First-principles data

Heusler Co2FeGe (331) surface (Fm-3m); DFT-r2SCAN; work function: 4.27 eV
NiAg2Sn3 (P63/mmc); r²SCAN+rVV10; energy of formation: -0.02 eV per atom
VNi14Si (101) surface (P4/mmm); DFT-r2SCAN (remark: on the VNi7 side of (101), with the saddle 0.31 eV below the gas); barrier to splitting gaseous NH3 in r2SCAN: 0.00 eV
MgAl2GeO6 (R-3); DFT-r2SCAN; density: 4.52 g/cm³; energy above competing phases: 77 meV/atom; cohesive energy: 5.74 eV/atom